Crystal; Space group; System; Method; Remark; Highest-frequency Γ mode without LO–TO splitting [1/cm]
Ti3Ru2Au; P4/mmm; -; PET-OMAD-S (machine-learned potential); without LO-TO splitting; 315
MgHg3S3Te; Pmn2_1, no. 31; -; DFT-PBEsol; without LO-TO splitting; 336
CaZrGeO5; C2/c, no. 15; biaxial ε_∥ = +0.8%, (001) plane; DFT-r2SCAN; without LO-TO splitting; 852
lithium beryllium tin sulfide Li2BeSnS4; I-4, no. 82; -; DFT-PBEsol; without LO-TO splitting; 530
Ba2HFI2; P-4m2; +1.6% uniaxial strain along [110]; DFT-r2SCAN; without LO-TO splitting; 772
intermetallic TaPt; Cmcm, no. 63; under biaxial strain of +3% in the (010) plane, other dimensions fixed; DFT-HSE06; without LO-TO splitting; 160
Rb2Li2TeSe; Imma, no. 74; +2% [001] uniaxial strain; DFT-r2SCAN; without LO-TO splitting; 338
intermetallic Mg2Hf2Pd; I4/mmm, no. 139; -; DFT-PBEsol; without LO-TO splitting; 237